Simulation summary

Sc3SiTe2 in C2/m, Se substituting for Te (site 2 of 3), 1 in 12 by PBEsol → ΔE_sub -0.76 eV
Sc4Ir2Rh intermetallic in R-3m, #166, (0001) face, 21.9 Å thick film by HSE12s (remark: doubtful: it includes the strain energy of another functional's geometry) → specific surface energy 1.17 J m-2
YScFe2CGe2 in Cm, #8, neutral iron antisite on the carbon site (Fe_{C}), cell size N_atoms = 28 by PBEsol → mean density of states in a window of roughly ±0.4 eV centred on EF 0.622 states/eV per atom
Co2PdNi intermetallic in I-4m2, #119, (100) face, 3.6 Å thick film by r2SCAN → mean density of states in a window of roughly ±0.2 eV centred on EF 1.065 states/eV per atom, largest atomic spin magnetic moment 2.150 μ_B
Hf5TiN6 in P-6m2 by PBEsol → mean density of states in a window of roughly ±0.4 eV centred on EF 0.251 states/eV per atom
La2Pt4SnSi3 in P-4m2, neutral Pt-on-La antisite, 30-atom cell, from the pure elements by HSE06 (remark: doubtful: it includes the strain energy of another functional's geometry) → energy of formation 4.41 eV
K3HSe2O8 in C2/m, #12 by PBEsol → highest Gamma-point phonon wavenumber of the calculated cell 1537 cm^-1
Pd3Cu7 intermetallic in C2/m, #12, (100) face, 19.3 Å thick film by BEEF-vdW → workfunction 4.63 eV